Calculated properties

crystal  space group  method  result
CoSn  No. 191  r²SCAN  density 8.62 g/cm³; cohesive energy 3.94 eV/atom; states at Fermi level 0.507 per eV per atom
Hf3Nb2Sb3  No. 129  r²SCAN, for its lowest face  surface energy 0.52 J/m²; work function 4.16 eV